{"formula": "4H-silicon carbide", "case": "substitutional calcium on the carbon site, 4H structure, off-center Ca_C(h) with charge +2 at 1 × 10²⁰ cm⁻³, phonon scattering by carriers excluded, direction-averaged", "xc": "HSE06 (partly with r²SCAN force constants) + T-matrix and Boltzmann transport", "remark": "the same calculation in r2SCAN missed its lab check on dopants that give free carriers; the defect's scattering is probably a little low; may not be converged in the phonon mesh; rough, as its electronic state depends on the k-points", "lattice thermal conductivity κL at 300 K for a boundary mean free path of 20 nm [W/(m·K)]": 22.3, "lattice thermal conductivity κL at 300 K for a boundary mean free path of 100 nm [W/(m·K)]": 42.0, "lattice thermal conductivity κL at 300 K for a boundary mean free path of 1000 nm [W/(m·K)]": 65.8}
{"formula": "aluminum nitride (AlN)", "case": "substitutional carbon on the nitrogen site, q = +5, C relaxed into a vacancy–C_i-like complex, phonon–electron scattering omitted, n_def = 1 × 10^20 cm^-3, directional avg.", "xc": "PBEsol (partly with r²SCAN force constants) + T-matrix and Boltzmann transport", "remark": "the same calculation in r2SCAN missed its lab check on dopants that give free carriers", "κ_lat at 300 K with the defects modeled as pure mass disorder [W/(m·K)]": 312}
{"formula": "beta-gallium(III) oxide", "sg": "C2/m", "case": "substitutional sulfur on the oxygen site, off-site S on a threefold O site with two octahedral Ga neighbors, q = +2, 1×10²⁰ cm⁻³ defects, no phonon scattering by free carriers, averaged over crystal directions", "xc": "r²SCAN + T-matrix and Boltzmann transport", "remark": "this method missed its lab check on dopants that give free carriers", "κ_lat at 300 K with the defects modeled as pure mass disorder [W/(m·K)]": 18.5}